Calculated properties

| Compound | Space group | Method | Resistivity–mean free path product along the worst axis [×10⁻¹⁶ Ω m²] |
|---|---|---|---|
| La₂Ir₄CuGe₃ (lanthanum iridium copper germanide) | P4̄m2 | r2SCAN meta-GGA | 42.6 |
| VCr2Rh9 | P4/mmm | r2SCAN meta-GGA | 13.5 |
| intermetallic RuCuAl₂ | P4/mmm | r2SCAN meta-GGA | 12.7 |
| intermetallic Ti₃Pt₄ | R3̄ | r2SCAN meta-GGA | 26.1 |